Formula  Symmetry  System  Functional  Remark  Result
Hf4PbO2  P63/mmc, no. 194  -  r²SCAN  -  net moment 0.00 μB/atom
LaSi  Cmcm, no. 63  -  r²SCAN  -  mean energy of a set of vacancies 1.72 eV
U(HPO3)2  P-3m1, no. 164  -  r²SCAN+rVV10  -  energy of formation -2.27 eV/atom
HgIr2S4  Fd-3m, no. 227  -  r²SCAN+rVV10  -  net moment 0.00 μB/atom
PbHg10RuSe4S8  P1, no. 1  (010) surface plane  r²SCAN+rVV10  may be polar  surface energy 0.42 J/m2
CaEu2Ag2  R-3  -  r²SCAN  -  energy of formation -0.26 eV/atom
Cu24Al7Sn  I4/mmm, no. 139  (001) surface plane  r²SCAN  -  surface energy 1.59 J/m2
Cu3(BO3)2  I-4, no. 82  -  r²SCAN+U+rVV10  -  energy of formation -1.62 eV/atom